Simulation summary

* MgNiO$_{2}$ in R-3m, temperature: 300: Boltzmann equation in r2SCAN+U (remark: without scattering by spins) average lattice thermal conductivity at 300 K (r2SCAN+U) 25.8 W/m-K, κ$_{lat}$ along the lowest-conductivity axis (T = 300 K, BTE, r²SCAN+U) 22.68 W/m-K, lattice thermal conductivity anisotropy κ$_{max}$/κ$_{min}$ at 300 K (r2SCAN+U, BTE) 1.21